First-principles data

With LAK, we obtain for the (010) orthorhombic MgTe surface (No. 59) (14.0 Å film) (remark: doubtful: it includes the strain energy of another functional's geometry) a surface energy of 0.3 J/m².